First-principles data

Within rev-vdW-DF2, CH₃CH₂O(ad) on a Rh(111) slab preloaded with 1.9 C5H4Et groups per nm² (in-plane cell area 1.57 nm²) (remark: this method missed its lab check on clean surfaces) is found to have a formation energy referenced to gas-phase CH₄, H₂O and H₂ of 1.42 eV.